Simulation summary

Ga2Al2BP5 in R3m was studied in r2SCAN meta-GGA, where its frequency of the lowest Γ-point optical mode (negative values denote imaginary frequencies) equals 62.44 cm⁻¹.